Computed values

Calculations on a C dangling bond on a top-layer C_Si antisite back-bonded to three C atoms near the polar-face SiO2/4H-SiC interface (model 4) (0.9 Å into the 4H-SiC from interface 1, the Si face, (0001), of 4H-SiC against SiO2, total charge +1, reaction: C-H + H in a bond of the channel → bare C + H2) with DFT-HSE06 (remark: one path at one site in one model; the bonds that change differ from those named; the reactants have a lower arrangement; this method missed its lab check) yield an energy of the initial state relative to the neutral dangling bond alone, H2 in the gas and a hole at the valence edge of 4H-SiC of -2.22 eV.